Cd1 S1 (P3m1) was studied in GGA-PBE, where its lowest optical phonon frequency at Γ (imaginary shown as negative) equals 20.60 cm^-1.
Within r²SCAN+rVV10, In1 Te1 (P6_3/mmc) (-0.75% strain applied along the [11-20] axis) is found to have a lowest optical phonon frequency at Γ (imaginary shown as negative) of 15.66 cm^-1.
K2TaVO6 (P4mm) was studied in PET-OMat-S (machine-learned potential), where its lowest optical phonon frequency at Γ (imaginary shown as negative) equals -279.2 cm^-1.
low cristobalite (SiO2) was studied in r²SCAN, where its lowest optical phonon frequency at Γ (imaginary shown as negative) equals 51.06 cm^-1.
BaPbTi2O6 (P4/mmm) was studied in GGA-PBEsol (remark: doubtful), where its lowest optical phonon frequency at Γ (imaginary shown as negative) equals -147.3 cm^-1.
Au1 Cs2 F4 (I4/mmm) was studied in PET-MAD-S 1.6 (machine-learned potential), where its lowest optical phonon frequency at Γ (imaginary shown as negative) equals 51.02 cm^-1.
Within SevenNet-l3i5+D3(BJ) (machine-learned potential), Ge1 Hf2 O8 Sn1 (Immm) is found to have a lowest optical phonon frequency at Γ (imaginary shown as negative) of 67.25 cm^-1.
Co2 Pd1 Si6 (Immm) was studied in MACE-MPA-0 (machine-learned potential), where its lowest optical phonon frequency at Γ (imaginary shown as negative) equals 88.75 cm^-1.
Within SevenNet-l3i5 (machine-learned potential), S5 Sb1 Ta1 (Cmcm) is found to have a lowest optical phonon frequency at Γ (imaginary shown as negative) of -113.1 cm^-1.
C1 Hf1 N1 Zr1 (P4/mmm) (at 3 GPa) was studied in GGA-PBE, where its lowest optical phonon frequency at Γ (imaginary shown as negative) equals 185.9 cm^-1.
Within GGA-PBE, fluorite-type Al2Cu (at 10 GPa) is found to have a lowest optical phonon frequency at Γ (imaginary shown as negative) of 294.9 cm^-1.
Cd1 Hg2 Se3 (P3m1) was studied in GGA-PBEsol, where its lowest optical phonon frequency at Γ (imaginary shown as negative) equals 21.21 cm^-1.